DFT results

According to DFT (PBE), CdCuZnTe3 (space group Imm2) (+0.5% uniaxial strain along [010]) has a mean density of states in a window of roughly ±0.2 eV centred on E$_F$ of 0.504 states/eV per atom.